Simulation summary

We ran r²SCAN+rVV10 on Y6Sb2AsTe3 (C2/m) and found that its EF-referenced center of mass of the occupied As 4s partial DOS is -11.50 eV, its number of 4p electrons per arsenic atom in filled states is 3.9, its EF-referenced center of mass of the occupied As 4p partial DOS is -3.43 eV, its number of 5s electrons per tellurium atom in filled states is 1.6, its EF-referenced center of mass of the occupied Te 5s partial DOS is -12.59 eV and its number of 5p electrons per tellurium atom in filled states is 4.6. We ran r2SCAN on orthorhombic AlMnS₄Zn (Imma) and found that its EF-referenced center of mass of the occupied S 3p partial DOS is -3.64 eV. When CuSnSbTe3 (P21/m) is calculated with r²SCAN+rVV10, the EF-referenced center of mass of the occupied Sb 5s partial DOS is -9.32 eV, the number of 5p electrons per antimony atom in filled states is 2.8, the number of 5s electrons per tellurium atom in filled states is 1.8, the EF-referenced center of mass of the occupied Te 5s partial DOS is -11.59 eV, the number of 5p electrons per tellurium atom in filled states is 4.3 and the EF-referenced center of mass of the occupied Te 5p partial DOS is -3.12 eV. When orthorhombic AsBaIn (Pnma) is calculated with r²SCAN+rVV10, the EF-referenced center of mass of the occupied As 4s partial DOS is -10.73 eV, the number of 4p electrons per arsenic atom in filled states is 4.4 and the EF-referenced center of mass of the occupied As 4p partial DOS is -2.49 eV. When tetragonal Bi₂CLa₄ (I4/mmm) is calculated with r²SCAN+rVV10, the EF-referenced center of mass of the occupied Bi 6s partial DOS is -11.01 eV, the number of 6p electrons per bismuth atom in filled states is 3.7 and the EF-referenced center of mass of the occupied Bi 6p partial DOS is -2.57 eV. We ran r²SCAN+rVV10 on monoclinic AsBa₂Se₅ (Cm) and found that its EF-referenced center of mass of the occupied Se 4p partial DOS is -2.95 eV. We ran r²SCAN+rVV10 on orthorhombic La₄STe₃ (Cmmm) and found that its EF-referenced center of mass of the occupied Te 5p partial DOS is -3.84 eV, its number of 3p electrons per sulfur atom in filled states is 4.5 and its EF-referenced center of mass of the occupied S 3p partial DOS is -4.74 eV. When ZrSiTe (P4/nmm) is calculated with r²SCAN+rVV10, the EF-referenced center of mass of the occupied Te 5p partial DOS is -3.08 eV. We ran r²SCAN+rVV10 on Y2BiS (R-3m) and found that its EF-referenced center of mass of the occupied S 3p partial DOS is -5.32 eV. When Cs3In2Cl7 (I4/mmm) is calculated with r²SCAN+rVV10, the EF-referenced center of mass of the occupied Cl 3p partial DOS is -4.33 eV. When cubic LaPd₃S₄ (Pm3̄n) is calculated with r2SCAN, the EF-referenced center of mass of the occupied S 3p partial DOS is -4.11 eV. We ran r2SCAN on hexagonal CSbSc₂ (P6₃/mmc) and found that its EF-referenced center of mass of the occupied Sb 5p partial DOS is -3.15 eV.